Relaxed structures from a DFT study of the N vacancy at the perfect basal screw dislocation in AlN (P63mc)

They can include metastable forms and reference structures, such as a clean host or a free molecule. Learned potentials proposed many of the starting structures, and made any amorphous part.

The defect in the dipole's cell (Al288N287, net moment 1 μB), relaxed in r2SCAN:
575
Lattice="16.2484 -14.9327 1.5532 16.1962 14.9327 -1.5536 0 0 12.4276" pbc="T T T"
N 22.724 7.175 -0.64
Al 10.131 7.762 -0.609
Al 22.726 5.276 -0.541
Al 20.933 7.771 -0.466
N 20.936 9.668 -0.451
Al 11.927 10.248 -0.468
N 20.937 4.698 -0.351
Al 11.944 5.281 -0.388
N 11.927 7.177 -0.445
N 17.328 7.18 -0.361
Al 15.533 7.768 -0.361
N 15.533 9.663 -0.369
Al 17.327 10.255 -0.359
N 15.542 4.688 -0.275
Al 17.333 5.284 -0.282
N 17.321 12.151 -0.295
Al 15.527 12.74 -0.279
N 11.929 2.19 -0.159
Al 20.952 2.801 -0.181
N 17.326 2.198 -0.102
Al 15.536 2.79 -0.122
N 15.563 -0.296 0.127
Al 17.35 0.3 0.106
N 20.975 -0.287 0.195
Al 11.959 0.288 0.164
N 3.77 2.2 0.177
Al 29.031 2.792 0.166
N 17.355 -2.782 0.294
Al 15.561 -2.195 0.271
Al 22.758 0.331 0.282
N 11.962 -2.8 0.363
Al 20.965 -2.189 0.384
N 10.2 -0.31 0.356
Al 10.176 -2.195 0.509
Al 7.442 2.787 0.513
N 10.162 -5.277 0.634
Al 22.76 -4.672 0.616
N 22.755 -2.77 0.585
N 7.44 4.683 0.575
Al 25.431 5.245 0.64
N 26.382 -5.271 0.91
Al 6.536 -4.676 0.941
Al 9.225 5.271 0.947
N 9.214 7.171 0.929
Al 23.642 7.756 0.891
N 6.522 -2.775 0.965
Al 26.38 -2.176 1.005
N 23.629 4.734 1.023
N 26.368 -0.264 1.109
N 20.023 7.186 1.104
Al 12.836 7.766 1.114
N 12.837 9.66 1.091
Al 20.024 10.256 1.117
N 28.166 -2.787 1.171
Al 4.731 -2.199 1.171
N 9.177 2.186 1.236
Al 23.646 2.839 1.236
N 12.85 4.686 1.193
Al 20.026 5.292 1.2
N 14.631 7.177 1.192
Al 18.228 7.771 1.183
N 18.229 9.667 1.186
Al 14.629 10.253 1.182
Al 6.48 0.323 1.302
N 18.235 4.696 1.281
Al 14.641 5.28 1.261
N 14.624 12.149 1.256
Al 18.224 12.741 1.266
N 4.718 -0.302 1.368
N 31.771 -0.295 1.414
Al 1.112 0.301 1.448
Al 28.138 0.309 1.35
N 14.63 2.195 1.447
N 20.015 2.205 1.403
Al 12.842 2.791 1.38
Al 18.228 2.797 1.426
N 14.63 -12.738 1.662
Al 18.237 -12.136 1.69
N 12.875 -0.304 1.733
N 18.259 -0.293 1.683
Al 14.655 0.294 1.661
Al 20.046 0.312 1.7
N 28.056 2.211 1.695
N 18.255 -10.237 1.835
Al 14.657 -9.654 1.848
N 14.66 -2.789 1.84
Al 18.259 -2.192 1.838
Al 4.68 2.806 1.772
N 12.864 -10.25 1.921
Al 20.046 -9.642 1.922
N 14.654 -7.758 1.914
Al 18.254 -7.162 1.928
N 18.259 -5.266 1.921
Al 14.658 -4.685 1.919
N 20.051 -2.781 1.935
Al 12.868 -2.2 1.888
Al 9.222 0.273 1.901
N 6.435 2.176 1.932
N 20.048 -7.748 2.012
Al 12.859 -7.173 1.988
N 12.865 -5.28 2.002
Al 20.055 -4.678 1.992
N 23.702 -0.279 1.974
Al 26.26 2.859 1.979
N 9.237 -2.781 2.107
Al 6.504 5.268 2.117
N 9.24 -7.776 2.181
Al 23.668 -7.17 2.227
N 23.675 -5.267 2.193
Al 9.247 -4.682 2.203
Al 23.672 -2.18 2.156
N 26.373 4.735 2.172
Al 25.468 -4.675 2.445
N 7.454 -5.269 2.47
N 25.456 -2.771 2.518
Al 7.455 -2.19 2.506
N 10.158 4.681 2.548
N 22.72 7.193 2.482
Al 10.131 7.763 2.496
Al 22.713 5.302 2.589
Al 20.926 7.777 2.643
Al 11.933 10.244 2.637
N 3.819 -2.781 2.724
Al 29.079 -2.188 2.749
N 7.501 -0.294 2.71
Al 25.422 0.301 2.712
Al 11.944 5.282 2.718
N 11.928 7.178 2.66
N 17.327 7.181 2.745
Al 15.532 7.768 2.744
N 15.533 9.664 2.734
N 20.933 9.673 2.655
Al 17.327 10.256 2.746
N 22.636 2.192 2.832
Al 10.154 2.796 2.777
N 15.541 4.688 2.831
N 20.924 4.713 2.763
Al 17.332 5.285 2.825
N 17.322 12.152 2.81
Al 15.528 12.741 2.825
N 29.074 -0.288 2.885
N 11.929 2.189 2.947
Al 20.891 2.816 2.934
N 2.022 -0.293 2.975
Al 3.804 0.309 2.969
Al 30.859 0.298 2.981
N 17.323 2.199 3.003
Al 15.533 2.791 2.983
N 17.332 -12.733 3.217
Al 15.542 -12.14 3.227
N 15.561 -0.296 3.232
Al 17.348 0.3 3.21
N 20.938 -0.301 3.307
Al 11.959 0.287 3.27
N 3.77 2.2 3.282
Al 29.03 2.798 3.265
N 15.56 -10.243 3.384
Al 17.352 -9.647 3.395
N 17.354 -2.783 3.398
Al 15.561 -2.194 3.376
Al 22.696 0.331 3.395
N 20.955 -10.229 3.475
Al 11.964 -9.641 3.506
N 17.351 -7.752 3.473
Al 15.556 -7.166 3.468
N 15.561 -5.271 3.472
Al 17.355 -4.679 3.466
N 11.963 -2.801 3.469
Al 20.953 -2.198 3.493
N 10.2 -0.31 3.462
N 11.956 -7.748 3.553
Al 20.958 -7.166 3.582
N 20.964 -5.268 3.562
Al 11.959 -4.694 3.565
Al 10.177 -2.196 3.615
N 25.383 2.182 3.551
Al 7.442 2.787 3.619
Al 10.154 -7.176 3.72
N 10.161 -5.275 3.74
Al 22.757 -4.675 3.722
N 22.745 -2.775 3.694
N 7.44 4.683 3.681
N 22.752 -7.764 3.755
Al 25.434 5.299 3.758
N 26.383 -5.271 4.014
Al 6.534 -4.673 4.046
N 9.214 7.169 4.034
Al 23.637 7.78 4.006
N 6.522 -2.773 4.07
Al 26.394 -2.197 4.117
N 23.654 4.699 4.125
Al 9.225 5.27 4.053
N 26.415 -0.316 4.237
Al 23.655 2.794 4.247
N 20.02 7.192 4.215
Al 12.837 7.764 4.221
N 12.84 9.656 4.198
Al 20.024 10.257 4.226
N 28.182 -2.796 4.276
Al 4.731 -2.199 4.278
N 9.178 2.186 4.343
N 12.849 4.686 4.3
Al 20.018 5.299 4.314
N 14.632 7.176 4.299
Al 18.225 7.773 4.291
N 18.229 9.668 4.293
Al 14.633 10.249 4.289
Al 6.481 0.323 4.408
N 18.229 4.697 4.39
Al 14.641 5.28 4.368
N 14.634 12.144 4.363
Al 18.225 12.74 4.372
N 4.718 -0.301 4.474
N 31.773 -0.293 4.515
Al 28.169 0.292 4.466
N 19.99 2.202 4.52
Al 12.841 2.791 4.487
Al 18.213 2.799 4.54
Al 1.115 0.301 4.552
N 14.629 2.195 4.554
N 14.627 -12.734 4.756
Al 18.237 -12.135 4.793
N 12.875 -0.303 4.84
N 18.245 -0.296 4.793
Al 14.654 0.294 4.768
Al 20.026 0.309 4.812
N 28.145 2.194 4.816
N 18.255 -10.236 4.94
N 14.661 -2.787 4.946
Al 18.253 -2.195 4.946
Al 4.681 2.805 4.877
N 12.87 -10.242 5.025
Al 14.661 -9.651 4.955
Al 20.046 -9.642 5.028
N 14.657 -7.755 5.023
Al 18.253 -7.163 5.035
N 18.256 -5.268 5.028
Al 14.66 -4.682 5.026
N 20.043 -2.786 5.044
Al 12.868 -2.2 4.994
Al 9.222 0.272 5.008
N 6.435 2.176 5.038
Al 26.382 2.819 5.037
N 20.048 -7.749 5.118
Al 12.863 -7.163 5.098
N 12.867 -5.272 5.112
Al 20.052 -4.682 5.099
N 23.713 -0.289 5.061
N 9.238 -2.778 5.214
Al 6.504 5.267 5.223
N 9.232 -7.741 5.301
Al 23.668 -7.174 5.333
N 23.674 -5.272 5.298
Al 9.248 -4.679 5.31
Al 23.675 -2.188 5.257
N 26.381 4.702 5.251
N 7.451 -5.254 5.581
Al 25.468 -4.684 5.551
N 25.457 -2.785 5.625
Al 7.454 -2.19 5.613
N 22.722 7.18 5.584
Al 10.132 7.757 5.602
N 10.157 4.681 5.655
Al 22.724 5.28 5.686
Al 11.934 10.237 5.744
N 3.82 -2.781 5.832
N 7.5 -0.294 5.817
Al 25.446 0.292 5.792
Al 11.944 5.279 5.826
N 11.929 7.175 5.767
Al 20.93 7.774 5.751
N 15.535 9.661 5.842
N 20.935 9.672 5.763
Al 29.089 -2.2 5.857
N 22.659 2.18 5.902
Al 10.154 2.795 5.884
N 15.539 4.688 5.939
N 20.929 4.707 5.866
Al 17.33 5.286 5.934
N 17.327 7.181 5.854
Al 15.533 7.766 5.852
Al 17.328 10.254 5.855
N 17.327 12.15 5.918
Al 15.534 12.737 5.933
N 29.097 -0.305 5.997
Al 20.904 2.807 6.03
N 2.024 -0.294 6.08
Al 3.806 0.31 6.075
Al 30.874 0.294 6.09
N 11.929 2.189 6.055
N 17.316 2.198 6.115
Al 15.529 2.791 6.093
N 17.336 -12.734 6.32
Al 15.546 -12.141 6.327
N 15.557 -0.297 6.341
Al 17.342 0.299 6.321
N 20.942 -0.304 6.409
Al 11.959 0.287 6.378
N 3.772 2.2 6.388
Al 29.071 2.794 6.374
N 15.563 -10.243 6.49
Al 17.354 -9.648 6.502
N 17.352 -2.784 6.508
Al 15.559 -2.194 6.485
Al 22.706 0.321 6.484
N 25.399 2.193 6.542
N 20.955 -10.229 6.581
Al 11.969 -9.641 6.608
N 17.353 -7.752 6.58
Al 15.559 -7.164 6.576
N 15.561 -5.27 6.58
Al 17.355 -4.679 6.574
N 11.964 -2.797 6.578
Al 20.953 -2.201 6.597
N 10.2 -0.309 6.57
N 11.955 -7.747 6.66
Al 20.958 -7.169 6.689
N 20.962 -5.271 6.669
Al 11.961 -4.688 6.674
Al 10.177 -2.195 6.723
Al 7.442 2.787 6.727
Al 10.158 -7.16 6.833
Al 22.756 -4.68 6.826
N 22.744 -2.78 6.795
N 7.439 4.683 6.789
Al 25.444 5.283 6.847
N 22.752 -7.766 6.861
N 10.164 -5.265 6.851
N 26.386 -5.28 7.12
N 9.214 7.169 7.142
Al 23.641 7.771 7.109
Al 6.533 -4.666 7.157
N 6.521 -2.768 7.18
Al 26.396 -2.203 7.214
N 23.664 4.686 7.225
Al 9.225 5.27 7.161
N 26.423 -0.318 7.327
Al 23.68 2.783 7.319
N 20.022 7.187 7.322
Al 12.838 7.76 7.328
N 12.842 9.651 7.305
Al 20.025 10.255 7.334
N 28.184 -2.803 7.382
Al 4.729 -2.197 7.386
N 12.849 4.686 7.408
Al 20.023 5.294 7.418
N 14.633 7.175 7.407
Al 18.227 7.771 7.399
N 18.23 9.667 7.402
Al 14.635 10.246 7.396
Al 6.48 0.323 7.516
N 9.178 2.186 7.45
N 18.232 4.695 7.496
Al 14.641 5.279 7.476
N 14.639 12.14 7.469
Al 18.225 12.739 7.482
N 4.717 -0.3 7.582
N 31.785 -0.298 7.624
Al 28.182 0.281 7.565
N 19.998 2.199 7.621
Al 12.841 2.791 7.596
Al 18.219 2.797 7.645
Al 1.122 0.3 7.66
N 14.63 2.195 7.665
N 14.657 -12.739 7.867
Al 18.24 -12.135 7.899
N 12.875 -0.303 7.949
N 18.249 -0.297 7.899
Al 14.654 0.294 7.878
Al 20.032 0.306 7.916
N 28.16 2.184 7.905
N 18.256 -10.236 8.047
Al 4.679 2.805 7.986
N 12.878 -10.244 8.129
Al 14.667 -9.649 8.061
Al 20.047 -9.642 8.135
N 14.659 -7.754 8.13
Al 18.253 -7.163 8.142
N 18.257 -5.268 8.136
Al 14.66 -4.683 8.135
N 14.661 -2.787 8.055
Al 12.868 -2.199 8.104
Al 18.254 -2.195 8.053
Al 9.222 0.273 8.116
N 6.434 2.176 8.146
Al 26.393 2.809 8.071
N 20.048 -7.749 8.226
Al 12.865 -7.164 8.206
N 12.867 -5.273 8.221
Al 20.053 -4.683 8.206
N 20.045 -2.787 8.151
N 23.716 -0.301 8.153
N 9.237 -2.778 8.323
N 26.388 4.688 8.341
Al 6.504 5.268 8.332
N 9.237 -7.752 8.402
Al 23.667 -7.176 8.439
N 23.673 -5.275 8.404
Al 9.248 -4.678 8.42
Al 23.676 -2.199 8.355
N 7.452 -5.26 8.686
Al 25.467 -4.693 8.653
N 25.456 -2.799 8.72
Al 7.454 -2.188 8.722
N 22.727 7.172 8.687
Al 10.131 7.76 8.711
N 10.157 4.682 8.763
Al 22.73 5.272 8.783
N 3.82 -2.782 8.941
N 7.5 -0.292 8.926
Al 25.451 0.267 8.866
Al 11.944 5.281 8.934
N 11.929 7.177 8.876
Al 20.933 7.769 8.857
N 20.937 9.668 8.87
Al 11.939 10.232 8.852
Al 29.095 -2.207 8.961
N 22.658 2.167 8.998
Al 10.153 2.796 8.992
N 15.542 4.687 9.047
N 20.934 4.703 8.97
Al 17.333 5.283 9.042
N 17.328 7.179 8.961
Al 15.533 7.766 8.96
N 15.534 9.66 8.952
Al 17.327 10.254 8.963
N 17.323 12.15 9.027
Al 15.529 12.737 9.043
N 29.112 -0.313 9.096
Al 20.911 2.804 9.131
N 2.022 -0.294 9.192
Al 3.805 0.309 9.185
Al 30.883 0.293 9.193
N 11.928 2.19 9.163
N 17.328 2.198 9.225
Al 15.536 2.79 9.202
N 17.347 -12.735 9.429
Al 15.562 -12.14 9.437
N 15.562 -0.296 9.449
Al 17.348 0.299 9.429
N 20.947 -0.308 9.512
Al 11.959 0.288 9.486
N 3.771 2.2 9.498
N 25.391 2.175 9.547
Al 29.081 2.791 9.465
N 15.565 -10.243 9.598
Al 17.356 -9.647 9.61
N 17.354 -2.782 9.616
Al 15.56 -2.194 9.593
Al 22.711 0.312 9.575
N 20.955 -10.229 9.689
Al 11.974 -9.646 9.711
N 17.354 -7.752 9.688
Al 15.559 -7.165 9.685
N 15.562 -5.27 9.689
Al 17.356 -4.679 9.682
N 11.963 -2.801 9.686
Al 20.956 -2.203 9.702
N 10.2 -0.309 9.677
N 11.956 -7.753 9.766
Al 20.958 -7.167 9.797
N 20.964 -5.268 9.777
Al 11.96 -4.694 9.783
Al 10.177 -2.195 9.831
Al 7.441 2.787 9.834
Al 10.158 -7.175 9.941
Al 22.758 -4.679 9.933
N 22.748 -2.779 9.901
N 7.439 4.683 9.896
N 22.752 -7.764 9.97
N 10.162 -5.275 9.958
Al 25.449 5.246 9.953
N 26.385 -5.273 10.229
N 9.214 7.171 10.25
Al 23.646 7.76 10.213
Al 6.535 -4.671 10.263
N 6.522 -2.772 10.287
Al 26.406 -2.237 10.301
N 23.663 4.676 10.326
Al 9.225 5.271 10.268
N 26.453 -0.366 10.37
Al 23.69 2.777 10.399
N 20.023 7.184 10.427
Al 12.837 7.763 10.438
N 12.838 9.656 10.419
Al 20.026 10.254 10.439
N 28.195 -2.813 10.487
Al 4.73 -2.198 10.494
N 12.85 4.686 10.515
Al 20.028 5.289 10.523
N 14.632 7.176 10.514
Al 18.229 7.77 10.505
N 18.23 9.666 10.508
Al 14.631 10.248 10.505
Al 6.48 0.323 10.624
N 9.177 2.186 10.557
N 18.238 4.692 10.603
Al 14.641 5.279 10.583
N 14.628 12.144 10.58
Al 18.224 12.74 10.589
N 4.718 -0.301 10.69
N 31.773 -0.297 10.739
Al 28.196 0.268 10.655
N 20.028 2.198 10.737
Al 12.842 2.792 10.702
Al 1.115 0.3 10.772
N 14.63 2.195 10.77
Al 18.236 2.793 10.756
N 14.666 -12.74 10.969
Al 18.238 -12.136 11.011
N 18.26 -0.294 11.007
Al 14.655 0.294 10.984
Al 20.047 0.305 11.025
N 28.193 2.167 10.989
N 12.875 -0.303 11.055
Al 26.4 2.675 11.137
Al 4.68 2.806 11.094
N 12.874 -10.25 11.235
N 18.255 -10.237 11.156
Al 14.665 -9.653 11.17
Al 20.047 -9.642 11.243
N 14.657 -7.757 11.237
N 18.26 -5.266 11.243
Al 14.659 -4.685 11.242
N 14.66 -2.79 11.162
Al 12.868 -2.199 11.21
Al 18.258 -2.193 11.161
Al 9.222 0.273 11.223
N 20.049 -7.748 11.334
Al 12.86 -7.176 11.316
Al 18.254 -7.162 11.25
N 12.866 -5.282 11.329
Al 20.056 -4.679 11.315
N 20.051 -2.78 11.261
N 23.724 -0.297 11.255
N 6.435 2.176 11.254
N 9.237 -2.78 11.429
Al 6.505 5.269 11.438
N 9.243 -7.781 11.511
Al 23.669 -7.171 11.548
N 23.677 -5.267 11.513
Al 9.248 -4.679 11.525
Al 23.677 -2.195 11.463
N 26.36 4.59 11.463
N 7.456 -5.268 11.79
Al 25.471 -4.681 11.767
N 25.465 -2.775 11.832
Al 7.455 -2.189 11.828
Al 25.496 0.229 11.879
N 10.157 4.682 11.869
N 3.82 -2.783 12.047
N 7.5 -0.294 12.032
Al 29.082 -2.202 12.074
N 22.759 2.2 12.147
Al 10.153 2.796 12.098
N 29.076 -0.306 12.221
N 2.022 -0.295 12.299
Al 3.804 0.309 12.291
Al 30.858 0.294 12.308
N 17.336 -12.735 12.541
Al 15.546 -12.144 12.553
N 15.561 -10.247 12.708
Al 17.353 -9.649 12.718
N 20.956 -10.229 12.796
Al 11.952 -9.679 12.822
N 17.353 -7.753 12.794
Al 15.558 -7.166 12.791
N 15.562 -5.271 12.795
Al 17.356 -4.678 12.788
N 11.944 -7.777 12.874
Al 20.959 -7.166 12.904
N 20.967 -5.267 12.884
Al 11.959 -4.692 12.887
Al 10.154 -7.175 13.044
N 22.753 -7.763 13.076
